GaNi3Mn2 (#12) was studied in r2SCAN, where its bulk modulus equals 161 GPa.

Al6Be2O11 (#4) was studied in r2SCAN, where its bulk modulus equals 233 GPa.

Na4K2PI3 (#164) was studied in HSE06, where its theoretical band gap equals 1.07 eV.

Within r2SCAN+U, NbTi2O5 (#7) is found to have a formation energy of -3.05 eV per atom.

Al3OsTh2 (#194) was studied in r2SCAN, where its shear modulus equals 47 GPa and its Young's modulus equals 124 GPa.

Within r2SCAN, CoYSi2(111) (#11) is found to have a work function of 4.03 eV.

Sn3Ni2O8 (#166) was studied in r2SCAN+U, where its volume equals 12.6 Å³ per atom.

ScMn2LiRb3F11 (#69) was studied in r2SCAN+U, where its density equals 4.06 g/cm³ and its energy above competing phases equals 46 meV/atom.